CHCHC(ads) → CHC(ads) + CH(ads) on Si-terminated t-WSi2(112)
functional: optB88-vdW//rev-vdW-DF2
remark: the same calculation in rev-vdW-DF2 missed its lab check; a much lower path may exist
activation barrier from the adsorbed reactant: 2.32 eV

chlorine–zirconium neutral-atom pair in isolation, spin treatment: unrestricted, state: lowest found
functional: scalar-relativistic r²SCAN
net number of unpaired spins (0.25 Å apart): 1
net number of unpaired spins (0.3 Å apart): 3
net number of unpaired spins (0.35 Å apart): 1
net number of unpaired spins (0.4 Å apart): 1
net number of unpaired spins (0.45 Å apart): 1
net number of unpaired spins (0.5 Å apart): 1

Mo in place of one Ru atom 4.6 Å below the Ru(10-10) surface
functional: r²SCAN+rVV10 on rescaled rev-vdW-DF2 geometries
remark: the same calculation in rev-vdW-DF2 missed its lab check on pure metals
substitution energy (Mo taken from solid Mo, Ru returned to solid Ru): -0.24 eV

additional C atom in a-TiSi, in one cell, at the highest saddle of the easiest endless path, with nearby atoms Si 1.80, Ti 1.99, Ti 2.12, Ti 2.15 Å away, without zero-point energy
functional: RPBE on rescaled r²SCAN geometries
remark: not checked against measurements; for H in metallic glasses such barriers are mostly above the measured ones; a learned potential made the glass
activation energy of permeation (per atom, from diamond): 1.43 eV
activation energy of diffusion: 2.05 eV